Compound, Space group, Theory, Mass of sulfur liberated in step 1 relative to initial sample mass [%]
SnTa2WS6, P6322, r2SCAN+rVV10, 1.9
orthorhombic S2 Se1 Sn1 Zr1, "Pnma, no. 62", r2SCAN+rVV10, 3.6
Cs2NaVS4, Fddd, r2SCAN+rVV10, 2.7
monoclinic Ba1 S2 Sn1, "C2/c, no. 15", r2SCAN+rVV10, 10.0
cubic K3 S4 V1, "I-43m, no. 217", r2SCAN+rVV10, 7.2